First-principles data

mBEEF gives Cr$_{4}$GaTl [P4/nmm] a magnetic moment of 0.76 Bohr magnetons per atom. r²SCAN gives CaIn$_{2}$O$_{6}$Si [Cc] (under 8 GPa) a calculated smallest direct gap of 2.993 eV. r²SCAN predicts that Cd5CrNi2O8 [P4/mmm] has a N(E) within ~0.4 eV of E$_{F}$ of 0.131 states/eV per atom, a spin polarization near E$_{F}$ of -29.39 % and a maximum spin magnetic moment on a single atom of 2.714 Bohr magnetons. HSE06 predicts that AgPd$_{2}$Zn [Fm$\bar{3}$m] (starting from the I4/mmm structure) has a volume of 15.3 Å³/atom. rVV10 gives PbS$_{2}$ (lead(IV) sulfide) [P4$_{2}$/nmc] a calculated density of 5.558 g cm⁻³, a mean nearest-neighbour distance of 2.610 angstrom, a cell length a of 4.199 angstrom, a unit-cell edge length c of 9.194 angstrom and a ⟨d$_{NN}$⟩ (Pb site, 4-fold coordination) of 2.610 angstrom. SevenNet-l3i5 (machine-learned potential) predicts that V$_{2}$N (divanadium nitride) [P4$_{2}$/mnm] has an E$_{f}$ of -0.97 eV atom⁻¹. Measurements on V2N (P-31m) find a formation enthalpy of -264.5 kJ/mol (298 K). PBEsol predicts that Ca2PtRhSi2 [P21/m] (-0.75% biaxial strain in the (001) plane) has a N(E) within ~0.4 eV of E$_{F}$ of 0.524 states/eV per atom, a strain energy E$_{s}$ of 0.987 meV/atom and a direction-averaged in-plane stress σ$_{ip}$ (positive for tension) of -0.974 GPa. HSE06 gives Ta3Ge [I-4] a calculated band gap E$_{g}$ of 0.00 eV. When Ta3Ge (A15 (Cr3Si type), Pm-3n) is measured, the band gap is 0 eV (a metal, no gap).